DFT results

When rhombohedral Li₃Ce₃MnSe₈ [R3̄m, #166] is calculated with r²SCAN, the theoretical band gap is 0.00 eV.